{"formula": "Ca3RhC4", "sg": "Immm", "xc": "r2SCAN", "formation enthalpy [eV per atom]": -0.15}
{"formula": "Ga6S7", "sg": "P21/m, monoclinic", "xc": "r2SCAN", "formation enthalpy [eV per atom]": -0.61}